DFT results

According to HISS, Ta₂NbSi (Ama2) has a calculated band gap of 0.00 eV.